First-principles data

1. amorphous In2O3, O atom (bonded to 3 In; 2.87 Å from the defect) at interstitial H (charge +1; as a hydroxyl; nearest metals In at 2.6 Å, In at 2.7 Å, In at 2.8 Å, In at 2.9 Å and In at 3.1 Å): HSE06 on r2SCAN geometries (remark: such values missed their lab check; a learned potential made the glass) oxygen-17 quadrupolar coupling C_Q 5.19 MHz